DFT results

Crystal; Symmetry; Case; Method; Remark; Surface energy σ [J/m²]
orthorhombic CdMnGeO₄; Imma, #74; (100) facet; r2SCAN+U+rVV10; -; 1.2
Pm3TlC; Pm-3m; (100) surface; r2SCAN+rVV10; -; 1.1
rhombohedral Ge₃N₄ (germanium nitride); R-3m, #166; (0001) facet; r²SCAN; -; 0.1
rhombohedral Co₂Ni₆Cu₂H₅; R-3m, #166; (0001) facet; r²SCAN; -; 1.1
triclinic AgSbSe; P-1, #2; (110) facet; r2SCAN+rVV10; -; 0.4
orthorhombic TiMn₈Ir₅; Cmmm, #65; (171) facet; r²SCAN; -; 2.1
tetragonal LiFe₂Ga₄; I4/mmm, #139; (211) facet; r²SCAN; -; 1.1
NH4CdCl3-type strontium hafnium selenide; -; (010) facet; r2SCAN+rVV10; -; 0.7
monoclinic ZrNb₅C₅; C2/m, #12; (20-1) facet; r²SCAN; -; 1.9
cubic Ru₂MnAl; Fm-3m, #225; (111) facet; r²SCAN; -; 3.0
orthorhombic YAlB₄; Pbam, #55; (041) facet; r²SCAN; -; 2.0
orthorhombic AlMoSiO₅; Pmc2₁, #26; (111) facet; r²SCAN; perhaps lowered by a distortion; 1.6
tetragonal Mo₃Mn; P4/mmm, #123; (113) facet; r²SCAN; -; 2.9
orthorhombic ClF₅ (chlorine pentafluoride); Pnma, #62; (210) facet; r²SCAN; -; 0.0
monoclinic Li₄Be₃O₅; C2, #5; (110) facet; r²SCAN; -; 0.9
hexagonal Th₂NiP₂; P6₃/mmc, #194; (10-11) facet, NM calculation; r²SCAN; -; 1.5
L21 Co₂MnSi; -; (110) facet; r²SCAN; -; 2.4
rhombohedral V₆CSb₂Te₂; R-3m, #166; (02-21) facet; GGA-PBEsol; -; 1.2
tetragonal NbTcO₄; I4₁md, #109; (310) facet; r²SCAN; may be polar; 1.4
half-Heusler ScPdBi; -; (100) facet; r²SCAN; may be polar; 1.2
tetragonal ordered CdTe₀.₅Se₀.₅; P-4m2, #115; (110) facet; r2SCAN+rVV10; -; 0.5
hexagonal WCo₃; P-6m2, #187; (11-24) facet; r²SCAN; -; 2.3
cubic HfOs; Pm-3m, #221; (110) facet; r²SCAN; -; 2.8
tetragonal Au₄BeCd₃; I4/mmm, #139; (110) facet; r2SCAN+rVV10; -; 0.6